cubic ordered Ga₀.₂₅Al₀.₇₅N [P-43m], -2% (001) biaxial strain
functional: GGA-PBEsol
atomic volume: 10.5 Å³/atom

monoclinic ZrO₂ [P2₁/c], -1.5% (001) biaxial strain
functional: GGA-PBEsol
electron effective mass m*: 1.41 m_0

trigonal Gd₂O₃ [P-3m1], lattice parameters set to La₂O₃ values
functional: PW91
net magnetic moment μ: 2.80 Bohr magnetons per atom

tetragonal ordered Si₀.₅Ge₂.₅N₄ [I-4], -0.75% (001) biaxial strain
functional: GGA-PBEsol
lattice parameter a: 6.747 angstrom
c-axis lattice parameter: 6.801 angstrom
ρ_calc: 5.399 g/cm³
average nearest-neighbor distance: 1.812 angstrom
minimum first-shell distance around Ge: 1.841 angstrom
maximum first-shell bond length around germanium: 1.867 angstrom

orthorhombic ordered PtGe₀.₅Si₀.₅ [Pmma], +1% (001) biaxial strain
functional: GGA-PBEsol
density of states within about 0.2 eV of the Fermi energy: 0.171 states/eV per atom
average of the two in-plane principal stresses (tension taken as positive): 2.408 GPa

rhombohedral ZrIn₂CaO₆ [R32]
functional: HSE06@PBE
calculated minimum direct band gap: 4.362 eV

trigonal NiAgCo [P3m1]
functional: MACE-MPA-0 (machine-learned potential)
atomic volume: 13.4 Å³/atom

Ba2LaNbO6 [Pmm2]
functional: r²SCAN
remark: doubtful
mh* (harmonic average over directions): 2.459 m_0

Mg2PBr [R3m], -1% biaxial strain in the (11-20) plane
functional: SevenNet-0 (machine-learned potential)
atomic volume: 27.1 Å³/atom

RuSe2 [P-3m1]
functional: PBE+D3(BJ)
compression modulus: 71 GPa

CrZrO3 [Pnma]
functional: GGA-PBEsol
remark: not the ground state
net magnetic moment μ: 0.80 Bohr magnetons per atom

rhombohedral Ga₃B₂NP₄ [R3m], +2.25% shear, axes [0001] and [11-20]
functional: GGA-PBEsol
strain energy per atom: 1.479 meV atom⁻¹
shearing stress (τ): 1.426 GPa

Mn2FeB2O6 [Pnnm]
functional: PBE+U
largest atomic spin magnetic moment: 4.640 Bohr magnetons

monoclinic Cu₄AgNi [Cm]
functional: LDA
density of states within about 0.2 eV of the Fermi energy: 0.416 states/eV per atom

CaMn4Pd [Cmc21]
functional: GGA-PBE
net magnetic moment μ: 0.00 Bohr magnetons per atom

trigonal Ga₃AlCu₄O₈ [P-3m1]
functional: LDA
remark: doubtful
mh* (harmonic average over directions): 1.667 m_0

trigonal In₃B₃P₅As [P3m1], uniaxial strain ∥ [0001]: -2%
functional: GGA-PBE
lattice parameter a: 3.714 angstrom
c-axis lattice parameter: 18.76 angstrom
ρ_calc: 4.496 g/cm³
average nearest-neighbor distance: 2.181 angstrom
minimum first-shell distance around P: 1.944 angstrom
maximum first-shell bond length around phosphorus: 2.459 angstrom

trigonal Ga₄In₂As₅Sb [P3m1], uniaxially strained by +2% along [11-20], zero transverse strain
functional: r²SCAN
average nearest-neighbor distance: 2.530 angstrom
minimum first-shell distance around In: 2.607 angstrom
maximum first-shell bond length around indium: 2.734 angstrom

trigonal NiPtPd [P3m1]
functional: EAM (force field)
polycrystalline shear modulus in the Voigt-Reuss-Hill approximation: 61.06 GPa
Hill Young's modulus EH: 167.2 GPa
elastic constant C11: 320.5 GPa
elastic constant C12: 181.0 GPa
elastic constant C13: 152.1 GPa
elastic constant C33: 310.1 GPa

rhombohedral CoRu₃Mo₃ [R3m], +3% (0001) biaxial strain, out-of-plane dimension fixed
functional: GGA-PBEsol
net magnetic moment μ: 0.15 Bohr magnetons per atom

MgCdZn2O4 [P3m1], +2.25% biaxial strain in the (11-20) plane
functional: PBE0@PBE
calculated minimum direct band gap: 2.654 eV

GaInSe₃, atomically thin sheet, in-plane uniaxial ε = -1%, ⊥ shortest lattice translation
functional: GGA-PBEsol
remark: doubtful
conduction band minimum below the vacuum level: 5.67 eV

In2B3N5 [Fmm2]
functional: rev-vdW-DF2
lattice parameter a: 6.301 angstrom
b lattice parameter: 14.25 angstrom
c-axis lattice parameter: 5.138 angstrom
ρ_calc: 4.781 g/cm³
average nearest-neighbor distance: 1.574 angstrom
minimum first-shell distance around In: 1.980 angstrom

hexagonal FeTaGe [P-62m], in the ferromagnetic phase
functional: r²SCAN+rVV10
remark: doubtful: it relaxed to a cell whose proportions differ from the given one's by over 8%
density of states within about 0.4 eV of the Fermi energy: 0.456 states/eV per atom
spin polarisation of the electronic states near the Fermi level: 11.53 %
largest atomic spin magnetic moment: 1.748 Bohr magnetons

ZrSi3O8 [R3m], at 2 GPa
functional: HSE06@PBE
calculated minimum direct band gap: 6.122 eV

tetragonal Ru₂MoZrN₂ [P4mm]
functional: SCAN
calculated E_gap: 0.00 eV

rhombohedral Cu₄AgCo [R-3m]
functional: MACE-MPA-0 (machine-learned potential)
remark: doubtful: it relaxed to a cell whose proportions differ from the given one's by over 8%
atomic volume: 15.6 Å³/atom

2H-SnS₂, -2.4% (0001) biaxial strain
functional: GW (G0W0@PBE)
calculated E_gap: 2.18 eV
expt.: SnS2 (P-3m1): band gap 2.1 eV (n-type)

cubic Ti₄LiNaO₈ [F-43m]
functional: RPBE
net magnetic moment μ: 0.06 Bohr magnetons per atom

GaS, atomically thin sheet
functional: GGA-PBEsol
conduction band minimum below the vacuum level: 3.70 eV

tetragonal RuSrO₂S [P4/mmm]
functional: MACE-MPA-0 (machine-learned potential)
E_f: -1.31 eV/atom

trigonal Al₃Cu₂ [P-3m1]
functional: MACE-MPA-0 (machine-learned potential)
atomic volume: 14.8 Å³/atom